{"formula": "decomposition of surface-bound N2H4 to surface-bound NH2NH and H on Mo(321) with 3.0 coadsorbed (CH3)3CN per nm²", "case": "cell cross-section 1.67 nm^2", "xc": "harmonic transition-state theory on optB88-vdW//rev-vdW-DF2", "remark": "the same calculation in rev-vdW-DF2 missed its lab check on clean surfaces' barriers; the layer has a lower arrangement that the search missed; the search may have missed a lower arrangement of the layer; any barrier to entering the layer is left out", "common logarithm of the reaction probability per surface collision from the gas phase at 300 °C, layer blocking not included": 0.0}
{"formula": "the reaction RhH(CO)4* → RhH(CO)3* + CO* on Rh(111) precovered with 7.9 O per nm²", "case": "1.01 nm² cell", "xc": "harmonic transition-state theory on RPBE//rev-vdW-DF2", "remark": "the layer rearranges into a higher form than its reference, and a lower one may exist; the search may have missed a lower arrangement of the layer; no saddle, and the path may rise further; may be too fast, as any rise to the separated fragments isn't counted", "common logarithm of the reaction probability per surface collision from the gas phase at 300 °C, layer blocking not included": -11.5}